Computed values

CsMgSb (space group P4/nmm); r²SCAN+rVV10; mean phonon frequency (Cs) 58 cm-1; mean phonon frequency (Mg) 204 cm-1; mean phonon frequency (Sb) 96 cm-1
β-CdP2 (space group P4_32_12, No. 96), at 600 K; r²SCAN; median free path (heat carriers) 150 nm; median speed (heat carriers) 2.3 km/s; median lifetime (heat carriers) 47 ps